r2SCAN+rVV10 run on EtOH adsorbed on β-Si3N4(0001) with 6.0 NH2 and 6.0 NH per nm², coverage 0.67 per nm², intact finished: shortest donor-H-to-acceptor distance in O-H···N hydrogen bonds from the adsorbate = 1.86 Å, largest adsorption-induced change in O-H bond length = 0.028 Å, largest adsorption-induced change in C-C bond length = 0.010 Å
harmonic transition-state theory on optB88-vdW//rev-vdW-DF2 run on CCHCCHC(a) → CCHC(a) + CHC(a) on the ruthenium (0001) surface (remark: the same calculation in rev-vdW-DF2 missed its lab check on barriers) finished: decadic logarithm of the forward rate coefficient in s⁻¹ at 200 °C = 1.4, decadic logarithm of the forward rate coefficient in s⁻¹ at 300 °C = 3.5, decadic logarithm of the forward rate coefficient in s⁻¹ at 400 °C = 5.0, log10(k_rev/s⁻¹) at 300 °C, per site at unit coverages = 4.2